Simulation summary

Q: What does GGA-PBEsol give for wurtzite Al0.75Sc0.25N with Si on 18.8% of the cation sites and compensating vacancies on 6.25% of the cation sites (stress-free, one quasi-random Al24Sc12Si9N48 cell) (remark: the same calculation in r2SCAN+rVV10 missed its lab check)?
A: The square of the thickness-mode electromechanical coupling factor kt is 24.0 %.

Q: What does ωB97M-V//ωB97X-D3(BJ) give for gaseous MoCp2H (name: bis(cyclopentadienyl)hydridomolybdenum) (remark: not checked against measurements)?
A: The vertical ionization potential is 6.17 eV, the adiabatic IP is 6.02 eV, the EA_v is 0.45 eV, the adiabatic electron affinity is 0.58 eV and the negative-ion vertical detachment energy is 0.63 eV.

Task: estimate the ωB97M-V//r2SCAN+rVV10 result for the reaction N-H* + Ru(PhEt)(Et-chd) → N-Ru(PhEt)(Et-chd·H)* (Ru(PhEt)(Et-chd) = (1-ethyl-1,4-cyclohexadiene)(ethylbenzene)ruthenium) on a-Si3N4 with an areal density of 4.3 per nm² for NH2 and 4.3 per nm² for NH (1.16 nm² cell) (remark: r2SCAN+rVV10 missed its lab check on barriers; a lower path may exist; crowded by its periodic images; its edge-sharing tetrahedra may be unusually reactive; one patch of a glass that a learned potential made; the slab has a lower form).
Answer: activation energy from the adsorbed state 2.27 eV

Task: estimate the GGA-PBEsol result for oxygen atoms randomly occupying nitrogen lattice sites in HfN [Fm-3m] (5.8 per 100 lattice sites, or 12% of the N sites).
Answer: typical dNN(O–O) 3.12 Å, typical dNN(O→N) 3.12 Å, typical dNN(O→Hf) 2.26 Å, typical dNN(N–N) 3.16 Å, typical dNN(N→Hf) 2.21 Å and typical dNN(Hf–Hf) 3.11 Å

Task: estimate the r²SCAN result for a Zn atom (bonded to 3 O; to 4 O without the defect; 1.59 Å from the defect) at an O vacancy (charge 0; the missing O was bonded to 2 In and 2 Zn; nearest metals Zn at 1.6 Å, In at 2.0 Å, Zn at 2.1 Å, In at 2.3 Å and Zn at 3.4 Å) in amorphous In-Zn mixed oxide with a molar In-to-Zn ratio of 1:1 (remark: not checked against measurements; a learned potential made the glass; it may ionize in a larger cell; with the core hole its sign may differ).
Answer: initial-state Zn 1s core-level shift (CLS) from the mean Zn binding energy in the defect-free film 0.95 eV and Zn 1s BE shift (initial state only, same atom, defective minus pristine) 0.84 eV

Q: What does r2SCAN-D4//ωB97X-D3(BJ) give for the gas-phase ion-pair formation e⁻ + Al(iPr)Cl2 → Al(iPr)Cl⁺ + Cl⁻ + e⁻ (remark: not checked against measurements)?
A: The minimum energy thermochemically required for the reaction at 0 K is 8.29 eV.

Task: estimate the LAK on r2SCAN geometries result for a Ga atom (bonded to 6 O; 3.61 Å from the defect) at an O vacancy (charge +2; the missing O was bonded to 1 In and 3 Ga; nearest metals In at 2.0 Å, Ga at 2.2 Å, Ga at 2.4 Å, Ga at 2.8 Å and Ga at 3.3 Å) in amorphous In-Ga oxide (In:Ga = 1:5) (remark: such values missed their lab check; a learned potential made the glass; includes a lasting rearrangement of the glass).
Answer: nuclear quadrupole coupling constant C_Q of ⁷¹Ga 15.1 MHz

Q: What does transition-state theory with Eckart tunneling on r2SCAN-D4//ωB97X-D3(BJ) give for SiH2Cl2 + HCOOH → SiH2ClOCHO + HCl (gas-phase protonolysis) (remark: the same calculation in ωB97M-V missed its lab check on rates)?
A: The log₁₀ of the second-order rate constant (cm³ molecule⁻¹ s⁻¹) in the infinite-pressure limit at 100 °C is -22.9, the log₁₀ of the second-order rate constant (cm³ molecule⁻¹ s⁻¹) in the infinite-pressure limit at 200 °C is -21.2, the log₁₀ of the second-order rate constant (cm³ molecule⁻¹ s⁻¹) in the infinite-pressure limit at 300 °C is -20.0 and the log₁₀ of the second-order rate constant (cm³ molecule⁻¹ s⁻¹) in the infinite-pressure limit at 400 °C is -19.2.

Q: What does PBE0-D3(BJ) give for gaseous GeMe3(OH)?
A: The dipole moment is 1.80 D, the energy of the highest occupied molecular orbital is -7.71 eV, the computed HOMO/LUMO gap, ΔEH-L is 7.34 eV, the vibrational zero-point energy is 323.6 kJ mol⁻¹, the standard absolute molar entropy, 298 K is 391 J/(mol K) and the harmonic wavenumber of the most intense infrared absorption is 840 cm^-1.

Task: estimate the r²SCAN result for an O atom (neighbours In at 2.02 Å (which has 6 O), In at 2.04 Å (5 O), In at 2.06 Å (4 O); 2.4 Å from the defect) at interstitial H (charge -1; as H on metal; nearest metals In at 1.9 Å, In at 2.0 Å, In at 3.2 Å, In at 3.4 Å and In at 3.5 Å) in amorphous In-Ga oxide (In:Ga = 3:1) (remark: such values missed their lab check; a learned potential made the glass; usually not the lowest form at this charge).
Answer: C_Q(¹⁷O) 5.57 MHz and electric field gradient asymmetry parameter 0.41

Task: estimate the LDA on rescaled PBEsol geometries result for the [1-11]-oriented step edge on the (110) face of Nb [Im-3m] (unreconstructed, one layer high, from the vicinal (6 5 -1) surface with terraces 14.8 Å wide) (remark: the same calculation in r2SCAN+rVV10 missed its lab check).
Answer: step formation energy E_step per unit cell along the step 441 meV and step energy per unit length 156.0 meV/Å

Q: What does LAK on r2SCAN geometries give for an O atom (bonded to 2 In and 2 Zn; 3.22 Å from the defect) at interstitial H (charge -1; as a hydroxyl; nearest metals Zn at 2.5 Å, In at 2.6 Å, Zn at 2.6 Å, In at 3.0 Å and Zn at 3.0 Å) in low-density a-InGaZnO4 (ρ = 4.75 g/cm³) (remark: such values missed their lab check; a learned potential made the glass; it may ionize in a larger cell; metals trap two of the electrons, and in HSE06 such forms are almost never as stable as charge +1)?
A: The C_Q(¹⁷O) is 1.93 MHz.